Simulation summary

TiNbRu₃Ga in Amm2, No. 38 by DFT-PBEsol => DOS within ~0.2 eV of E_F 0.203 states/eV per atom, Hill-averaged shear modulus G_H 111.7 GPa, Young's modulus E in the Hill approximation 290.4 GPa, Hill-averaged Poisson ratio 0.301, aggregate compressional wave velocity V_P 6.280 km s⁻¹, transverse sound velocity v_t of the polycrystalline aggregate 3.353 km s⁻¹
HfTi₃C₂N₂ in I4/mmm, No. 139 by HISS => DOS within ~0.2 eV of E_F 0.230 states/eV per atom
Ta₂W₂Ir in I4/mmm, No. 139 by DFT (LDA) => DOS within ~0.2 eV of E_F 0.743 states/eV per atom
Sc4SiSe3 in I4/mmm, +2% uniaxial strain along [100] by WC => DOS within ~0.2 eV of E_F 0.438 states/eV per atom
CoAg₄Sn in C2/m, No. 12 by GAM => DOS within ~0.2 eV of E_F 0.762 states/eV per atom, spin polarization P close to the Fermi level -59.47 %, max. atomic spin moment m_s 1.824 μB
ScCo₂Pb in Fm3̄m, No. 225 by r²SCAN+SOC => DOS within ~0.2 eV of E_F 0.565 states/eV per atom, max. atomic spin moment m_s 0.982 μB, magnitude of the largest atomic orbital magnetic moment 0.044 μB
Ga₃AlN₃P in P3m1, No. 156 by vdW-DF-cx => DOS within ~0.2 eV of E_F 0.058 states/eV per atom
Ta2Pb in Cmcm by DFT (r2SCAN) => DOS within ~0.2 eV of E_F 0.467 states/eV per atom
Pb₂TiNbO₆ in P4/mmm, No. 123, biaxial ε_∥ = +2%, (001) plane by LDA (VWN) => DOS within ~0.2 eV of E_F 0.264 states/eV per atom
Hf₂ZrVN₄ in Pmm2, No. 25 by DFT-PBEsol => DOS within ~0.2 eV of E_F 0.454 states/eV per atom, Hill-averaged shear modulus G_H 147.5 GPa, Young's modulus E in the Hill approximation 375.6 GPa, Hill-averaged Poisson ratio 0.273, aggregate compressional wave velocity V_P 6.658 km s⁻¹, transverse sound velocity v_t of the polycrystalline aggregate 3.720 km s⁻¹
Ba2MgSbO6 in Fm-3m by DFT-PBEsol => DOS within ~0.2 eV of E_F 0.761 states/eV per atom, Hill-averaged shear modulus G_H 63.37 GPa, Young's modulus E in the Hill approximation 161.6 GPa, C11 199.9 GPa, C12 79.70 GPa, C44 65.64 GPa
VW in Cmmm, No. 65 by DFT-PBEsol => DOS within ~0.2 eV of E_F 0.902 states/eV per atom, mean Fermi velocity ⟨v_F⟩ 5.078 10⁵ m/s, direction-averaged ω_p 7.317 eV, mean ρ_0 × λ over crystal directions 5.915 10⁻¹⁶ Ω m²